r2SCAN+rVV10 run on Ni2RuIr2 (space group C2/m) finished: bulk modulus K = 321 GPa
PBEsol run on Ag (space group Pnnm) finished: enthalpy of formation = 0.03 eV atom⁻¹